Simulation summary

| Compound | Case | Method | Remark | Result |
|---|---|---|---|---|
| SiO2 on pseudomorphic Si0.75Ge0.25(001) with the in-plane lattice constant of Si | Si dangling bond (backed by two Si and one Ge, a centre of the Pb family) near the interface, 0.9 Å into the Si0.75Ge0.25 from interface 1, total charge 0, reaction: Si-H + H′2 → Si-H′ + HH′ | HISS + transition-state theory with a kT/h prefactor | one path at one site in one model; the same calculation in HSE06 missed its lab check | lg(kf/s⁻¹), ZPE-corrected, at 125 °C -20.9; lg(kf/s⁻¹), ZPE-corrected, at 400 °C -6.9; common logarithm of the zero-point-corrected back-reaction rate in s⁻¹ at 125 °C -19.5; common logarithm of the zero-point-corrected back-reaction rate in s⁻¹ at 400 °C -6.1 |
| O vacancy near the interface of amorphous Al2O3 on the (001) surface of bixbyite In2O3 | 0.0 Å into the amorphous Al2O3 from interface 2, total charge +1, reaction: H in the O vacancy → the vacancy + H on a nearby anion | HSE06 + transition-state theory with a kT/h prefactor | one path at one site in one model; not checked against measurements | lg(kf/s⁻¹), ZPE-corrected, at 125 °C -10.7; lg(kf/s⁻¹), ZPE-corrected, at 400 °C -0.8 |